Calculated properties

Calculations on a F interstitial in ordered W0.5Mo0.5 [Fd-3m, cubic] with r2SCAN yield a binding energy for single-F insertion of -2.03 eV, a volume change on inserting one F atom of 11.9 Å^3 and a difference in total cell magnetic moment (with minus without one interstitial F atom) of 0.00 μ_B.